Computed values

## alpha-Al2O3 (R-3c), La on Al's site next to a vacancy of Al, charge -3, atom: Al with 6 O at 1.84 to 1.98 Å, 2.4 Å from the defect
HSE06 ΔSCF on r2SCAN geometries results
remark: such values missed their lab check, which had only other elements
Al 2p core-level shift relative to the perfect crystal: -1.55 eV

## w-AlN, Y–H complex (Y_Al–H_i), charge +1, atom: Al with 4 N at 1.85 to 1.98 Å, 2.1 Å from the defect
r2SCAN ΔSCF results
remark: such values missed their lab check, which had only other elements
Al 2p core-level shift relative to the perfect crystal: 0.86 eV
initial-state Al 2p binding-energy shift with respect to the pristine crystal: 0.88 eV
final-state contribution to the Al 2p core-level shift relative to the perfect crystal: -0.02 eV

## non-crystalline Al2O3 layer over a non-crystalline In3GaZn2O8 underlayer, Al atom (bonded to 3 O at 1.76 to 1.86 Å and 1 Al at 2.77 Å; 1.5 Å from the defect's centre; 2.0 Å into the amorphous Al2O3 from the interface) at an O vacancy (charge 0; 2.1 Å into the amorphous Al2O3 from the interface) in a stack
r2SCAN ΔSCF on HSE06 geometries results
remark: atoms' shifts narrowly missed their lab check; one small model of the interface; the frozen core made Al's shifts 12% off in test molecules
Al 2p BE shift (reference: mean peak position inside the amorphous Al2O3, defect absent): -1.04 eV